When the neutral sulfur self-interstitial in rhombohedral Ni6AgS8 (No. 148) (supercell of 30 atoms) is calculated with HSE, the electronic DOS in a window of about ±0.4 eV centered on the Fermi energy is 0.343 states/eV per atom.
We ran GGA-PBEsol on a tantalum-on-platinum substitution in damiaoite (PtIn2) (substitution level 1/8) and found that its electronic DOS in a window of about ±0.4 eV centered on the Fermi energy is 0.461 states/eV per atom.
We ran TM on orthorhombic Ca5Au2Sn (No. 69) and found that its electronic DOS in a window of about ±0.4 eV centered on the Fermi energy is 0.654 states/eV per atom.
When a neutral platinum vacancy in hexagonal lanthanum platinum bismuthide (LaPtBi) (No. 186) (supercell of 54 atoms) is calculated with BLYP (remark: doubtful), the electronic DOS in a window of about ±0.4 eV centered on the Fermi energy is 0.358 states/eV per atom.
We ran AM05 on a silicon-on-vanadium substitution (12-fold site) in tetragonal V5Se4 (No. 87) (dopant: Si, 20%) and found that its electronic DOS in a window of about ±0.4 eV centered on the Fermi energy is 0.709 states/eV per atom.
When cubic Laves phase TiCo2 is calculated with optB88-vdW, the electronic DOS in a window of about ±0.4 eV centered on the Fermi energy is 1.396 states/eV per atom.
When a neutral germanium vacancy in trigonal RhAl6Ge2 (No. 157) (supercell of 54 atoms) is calculated with OFR2, the electronic DOS in a window of about ±0.4 eV centered on the Fermi energy is 0.254 states/eV per atom.
When a vanadium-on-titanium substitution (site 1 of 2) in hexagonal Ti3Ni13 (No. 187) (dopant: V, 11.1%) is calculated with r²SCAN, the electronic DOS in a window of about ±0.4 eV centered on the Fermi energy is 0.787 states/eV per atom, the DOS spin polarization near EF is -48.24 %, the total magnetization of the cell is 9.002 Bohr magnetons and the largest atomic spin magnetic moment is 0.941 Bohr magnetons.